First-principles data

scalar-relativistic ωB97M-V gives a pair of neutral Ca and Bi atoms in vacuum (pair energy minus the sum of the isolated-atom energies, lowest state found) (remark: not checked against measurements; lacks spin-orbit coupling, which matters here) a pair interaction energy at an interatomic distance of 1.1 Å of 139.2 eV, a pair interaction energy at an interatomic distance of 1.2 Å of 96.26 eV, a pair interaction energy at an interatomic distance of 1.3 Å of 67.02 eV, a pair interaction energy at an interatomic distance of 1.4 Å of 46.40 eV, a pair interaction energy at an interatomic distance of 1.5 Å of 32.10 eV and a pair interaction energy at an interatomic distance of 1.6 Å of 22.28 eV.